Simulation summary

HSE06 predicts that Na₂ZrO₃ (sodium zirconium oxide) in C2/m has a computed energy gap of 6.10 eV.
HSE06 gives PbTeI₆ in P312 a computed energy gap of 1.91 eV.
r2SCAN+rVV10 predicts that CsLi2TlCl4 in P-4m2 has a computed energy gap of 4.30 eV.
HSE06 predicts that Cs2GeBr2F4 in I4/mmm has a computed energy gap of 5.01 eV.
HSE06 predicts that the lithium barium bromide LiBaBr₃ in Ama2 has a computed energy gap of 5.18 eV.
HSE06 gives AgCuHgI₂Br₂ in C2 a computed energy gap of 1.74 eV.
In experiments on PdSe2 (orthorhombic, Pbca), the band gap is 0.4 eV (polycrystal, thermal gap, p-type). r2SCAN+rVV10 predicts that PdSe2 in P21/c has a computed energy gap of 0.43 eV.
HSE06 predicts that Rb₂U₂O₇ (rubidium diuranate) in C2/m has a computed energy gap of 3.50 eV.